{"compound": "Au1 Ca1 Si1 Zn2", "space_group": "I4mm", "system": "-3.6% uniaxial strain along [100], other dimensions held", "method": "GGA-PBEsol", "lowest ω_opt(Γ) (< 0 if imaginary) [cm^-1]": 87.42}
{"compound": "Mo1 Rh1", "space_group": "P4/mmm", "method": "r²SCAN", "atomic volume [Å^3/atom]": 14}
{"compound": "Mg3Hf3Ir3In2Ga", "space_group": "Imm2", "method": "r²SCAN", "remark": "doubtful", "directional harmonic mean hole mass ⟨1/mh*⟩⁻¹ [m_e]": 0.563}
{"compound": "Al1 N5 Sb4", "space_group": "I-4m2", "method": "PET-MAD-S 1.6 (machine-learned potential)", "atomic volume [Å^3/atom]": 17}
{"compound": "Al1 Cu1 Hf1", "space_group": "P4/nmm", "method": "GGA-PBEsol", "bulk modulus B [GPa]": 122}
{"compound": "Ba1 F6 W1", "space_group": "Fm-3m", "method": "LDA", "heat of formation [eV/atom]": -3.1}
{"compound": "Ba2 Ca1 Sn1 Te4", "space_group": "P2/m", "method": "rSCAN", "remark": "doubtful", "CBM effective mass [m_e]": 0.41}
{"compound": "CoNiAg", "space_group": "I4mm", "method": "LDA", "DOS within ~0.2 eV of EF [states/eV per atom]": 0.965, "average Fermi velocity [10⁵ m/s]": 2.729, "near-EF spin polarization [%]": -66.84, "largest single-site spin moment (m_max) [μ_B]": 1.667}